DFT results

## galena (lead sulfide), point defect Ru_Pb
hybrid DFT (HSE06) results
remark: this method missed its lab check
highest stable charge q: 1 e
lowest stable defect charge state: 0.00 e